Computed values

Crystal  Symmetry  System  Theory  E_vac − E_CBM [eV]
YTi2O5  Pmmn  (010) surface, outermost layer O, subsurface Ti, from the bulk band edges  DFT (r2SCAN)  2.47
MgBeTe2  I-42d  (101) surface, ending in half a plane of Te over Be, from the bulk band edges  hybrid DFT (HSE06)  3.75
SrSc2Se4  Pnma  (100) surface, outermost layer Sr, subsurface Se, from the bulk band edges  r2SCAN+rVV10  3.25
C18H36La2O18S6  P-1  (01-1) surface, outermost layer H (out of CH2), subsurface H (out of H2S), a half-occupied layer of H, HS (out of H2S), O, CH (out of CH2) and CO, from the bulk band edges  hybrid DFT (HSE06)  0.86
MgAlCrO4 spinel  Imma  (013) surface, outermost layer a half-occupied layer of Cr, subsurface 2 O, from the bulk band edges  hybrid DFT (HSE06)  1.58
Ba3Al4O9  P-1  (010) surface, outermost layer Ba, subsurface O, from the bulk band edges  hybrid DFT (HSE06)  -0.33
Ba6ZrS8  Fm-3m  (210) surface, ending in S over 2 Ba (out of Ba4S2) and S, from the bulk band edges  r2SCAN+rVV10  1.87
PtAsP  P213  (210) surface, outermost layer As, subsurface a half-occupied layer of Pt and P, from the bulk band edges  hybrid DFT (HSE06)  4.23
RuSi2  Cmce  (110) surface, outermost layer Si, subsurface Si and Si, from the bulk band edges  DFT (r2SCAN)  3.89
La5O2NS4  C2/m  (201) surface, outermost layer S, subsurface N, from the bulk band edges  hybrid DFT (HSE06)  2.86
cubic rubidium hexafluorotitanate  -  (331) surface, outermost layer 2 F, subsurface RbF, from the bulk band edges  DFT (r2SCAN)  3.37
IrSbP  P21/c  (010) surface, outermost layer P, subsurface Sb, from the bulk band edges  hybrid DFT (HSE06)  4.18
K4B10O15(OH)4  C2/c  (110) surface, outermost layer a half-occupied layer of O, subsurface H, O (out of B2O5), B (out of KB2OH), O (out of 3 O), a half-occupied layer of B, 2 O (out of 3 O), KBOH (out of KB2OH), B2O4 (out of B2O5), BH, B, a half-occupied layer of O and K2BO3, from the bulk band edges  hybrid DFT (HSE06)  1.47
C14H16CuN6S2  Cmc21  (010) surface, outermost layer N, subsurface 2 H, from the bulk band edges  r2SCAN+rVV10  4.40
Ba2CaWO6 (barium calcium tungstate)  I4/m  (001) surface, outermost layer O, subsurface 2 Ba, from the bulk band edges  DFT (r2SCAN)  1.26
Ba10(PO4)6S  P-3  (0001) surface, outermost layer Ba, subsurface 3 O, from the bulk band edges  DFT (r2SCAN)  0.34
Ti2Se9  P-1  (10-1) surface, outermost layer Se, subsurface Se and Se, from the bulk band edges  r2SCAN+rVV10  4.61
Ba5Fe4S11  Pmn21  (100) surface, outermost layer S, subsurface Ba and BaS, from the bulk band edges  r2SCAN+rVV10  3.61
C12H12CdI2N6  P-1  (010) surface, outermost layer H, subsurface C and NH2, from the bulk band edges  hybrid DFT (HSE06)  3.14
alpha-magnesium orthosilicate  -  (110) surface, outermost layer 2 O, subsurface SiO, from the bulk band edges  hybrid DFT (HSE06)  2.47
Cs2CrO4  Pnma  (001) surface, ending in Cs over 2 O, from the bulk band edges  hybrid DFT (HSE06)  1.62
Sr5Ge2N6  C2/c  (110) surface, outermost layer N, subsurface Sr, GeN, Sr, N and Sr, from the bulk band edges  hybrid DFT (HSE06)  0.62
beta-rhenium tetrachloride  -  (010) surface, outermost layer Cl, subsurface Cl, from the bulk band edges  r2SCAN+rVV10  5.28
AgC6F5 (pentafluorophenylsilver)  Cmcm  (100) surface, outermost layer 2 F, subsurface 2 C, from the bulk band edges  r2SCAN+rVV10  3.47